a-In–Ga–Zn–O with cation ratio In:Ga:Zn = 1:1:2, Ga atom (neighbours O at 1.83, 1.85, 1.88 and 1.91 Å; nearest metal Zn at 3.17 Å; 4.55 Å from the defect) at an O vacancy holding one H (charge 0; as H on metal; the missing O was bonded to 2 Ga and 1 Zn; nearest metals Ga at 1.5 Å, Zn at 2.0 Å, In at 3.0 Å, Zn at 3.2 Å and Zn at 3.3 Å) by LAK on r2SCAN geometries (remark: a learned potential made the glass; this form is never the stable one in HSE06) → site-projected s spin magnetisation (PAW sphere) 0.006 electrons, on-site p spin magnetisation within the PAW radius 0.005 electrons, d-projected spin population within the atomic PAW sphere 0.001 electrons
amorphous In-Zn-O with In:Zn = 1:1, O atom (neighbours Zn at 1.86 Å (which has 3 O), In at 2.06 Å (5 O), In at 2.22 Å (6 O); 3.01 Å from the defect) at an O vacancy with one H 2.7 Å away (charge 0; as H on metal; the missing O was bonded to 2 In and 1 Zn; the metals nearest to the vacant site are In at 1.7 Å, Zn at 2.1 Å, In at 2.2 Å, In at 3.1 Å and Zn at 3.7 Å) by LAK on r2SCAN geometries (remark: a learned potential made the glass; this form is never the stable one in HSE06) → site-projected s spin magnetisation (PAW sphere) 0.002 electrons, on-site p spin magnetisation within the PAW radius 0.032 electrons
amorphous InGaZnO$_4$ quenched at 3 K/ps, O atom (neighbours Zn at 1.97 Å (which has 3 O), In at 2.16 Å (6 O), In at 2.22 Å (6 O), In at 2.34 Å (4 O); 2.93 Å from the defect) at an O vacancy with one H 4.1 Å away (charge 0; as H on metal; the missing O was bonded to 1 In, 1 Ga and 1 Zn; the metals nearest to the vacant site are In at 2.2 Å, Zn at 2.3 Å, In at 2.5 Å, Zn at 2.5 Å and Zn at 3.2 Å) by LAK on r2SCAN geometries (remark: a learned potential made the glass; the structure isn't a minimum in HSE06; it may ionize in a larger cell; this form is never the stable one in HSE06) → site-projected s spin magnetisation (PAW sphere) 0.008 electrons, on-site p spin magnetisation within the PAW radius 0.035 electrons
amorphous Ga-Zn oxide (Ga:Zn = 2:1), Ga atom (neighbours O at 1.84, 1.84, 1.90 and 2.00 Å; nearest metal Zn at 2.80 Å; 2.71 Å from the defect) at an O vacancy (charge +1; the missing O was bonded to 2 Ga and 1 Zn; nearest metals Ga at 1.9 Å, Zn at 2.2 Å, Ga at 2.7 Å, Ga at 3.1 Å and Ga at 3.3 Å) by HSE06 on r2SCAN geometries (remark: a learned potential made the glass; this form is never the stable one in HSE06) → site-projected s spin magnetisation (PAW sphere) 0.001 electrons, on-site p spin magnetisation within the PAW radius -0.001 electrons, d-projected spin population within the atomic PAW sphere 0.000 electrons